Formula & System & Method & Remark & Quadrupole coupling C_Q of ¹¹⁵In [MHz] & Field-gradient asymmetry η \\
\hline
am-InGaZnO$_4$ & In atom (bonded to 5 O; 2.08 Å from the defect) at an O vacancy (charge +2; the missing O was bonded to 2 In and 1 Zn; nearest metals Zn at 2.0 Å, In at 2.1 Å, In at 2.3 Å, Zn at 2.7 Å and Zn at 3.1 Å) & r2SCAN meta-GGA & such values missed their lab check, which had only other elements; a learned potential made the glass; the sign means little, as η is near 1 & 180 & 0.98 \\